Task: estimate the DD-PBE0 on r²SCAN geometries result for Au interstitial in a-SiO2 (in charge state +1, mean value across supercells) (remark: the same calculation in r2SCAN missed its lab check; a learned potential made the glass).
Answer: barrier to migrate 10 Å from its lowest site 0.77 eV

Q: What does HSE06 on r²SCAN geometries give for an isolated Ag atom dissolved in borosilicate glass (B/Si = 4/15) (in charge state +1, mean value across supercells) (remark: not checked against measurements; the glass is a bond-switching model)?
A: The barrier to migrate 10 Å from its lowest site is 0.42 eV.

Task: estimate the PBEsol on r²SCAN geometries result for Au interstitial in a-Al2O3 (in charge state +1, mean value across supercells) (remark: not checked against measurements; a learned potential made the glass; a lower path may be missing).
Answer: barrier to migrate 10 Å from its lowest site 3.14 eV

Q: What does HSE06 on r²SCAN geometries give for an extra Co atom in amorphous Al3O3N (charge 0, mean over cells) (remark: not checked against measurements; a learned potential made the glass; a lower path may be missing; charge or spin leaves the guest in some cells; an electronic state is unsure)?
A: The barrier to migrate 10 Å from its lowest site is 1.86 eV.

Q: What does r²SCAN+rVV10 on r²SCAN geometries give for an extra Al atom in amorphous Hf2Si2O5N2 (charge +1, mean over cells) (remark: not checked against measurements; a learned potential made the glass; a lower path may be missing; charge or spin leaves the guest in some cells)?
A: The barrier to migrate 10 Å from its lowest site is 3.71 eV.

Q: What does HSE06 on r²SCAN geometries give for an extra Ge atom in amorphous sp²-bonded BN (charge 0, mean over cells) (remark: not checked against measurements; the glass is a bond-switching model; the guest binds to a flaw of the glass in some cells; a lower path may be missing; the glass settles at the lowest site, which raises the barrier; may be too low, as a lower state was found)?
A: The barrier to migrate 10 Å from its lowest site is 3.88 eV.

Task: estimate the r²SCAN+rVV10 on r²SCAN geometries result for one Ir interstitial in carbon-doped oxide (SiCOH) with one in four bridges being CH2 (in charge state +1, mean value across supercells) (remark: not checked against measurements; the glass is a bond-switching model; a saddle is unconfirmed; a lower path may be missing).
Answer: barrier to migrate 10 Å from its lowest site 4.04 eV

Q: What does HSE06 on r²SCAN geometries give for Ir interstitial in a-AlN (in charge state 0, mean value across supercells) (remark: not checked against measurements; a learned potential made the glass; a lower path may be missing)?
A: The barrier to migrate 10 Å from its lowest site is 3.73 eV.

Q: What does PBEsol on r²SCAN geometries give for one additional Rh atom in normal-density a-SiO2 (bond-switching model) (in charge state +1, mean value across supercells) (remark: not checked against measurements; the glass is a bond-switching model)?
A: The barrier to migrate 10 Å from its lowest site is 0.73 eV.

Q: What does r²SCAN give for an isolated Ir atom dissolved in a-SiOC (9% C, no H) (in charge state 0, mean value across supercells) (remark: not checked against measurements; the glass is a bond-switching model)?
A: The barrier to migrate 10 Å from its lowest site is 2.54 eV.

Q: What does r²SCAN give for a-SiOₓ with x = 1.5 and one extra Ir atom (in charge state 0, mean value across supercells) (remark: not checked against measurements; the glass is a bond-switching model; may be too low, as a lower state was found)?
A: The barrier to migrate 10 Å from its lowest site is 3.49 eV.

Task: estimate the DD-PBE0 on r²SCAN geometries result for W interstitial in a-TiO2 (in charge state +6, mean value across supercells) (remark: not checked against measurements; a learned potential made the glass; a saddle is unconfirmed; a lower path may be missing).
Answer: barrier to migrate 10 Å from its lowest site 4.91 eV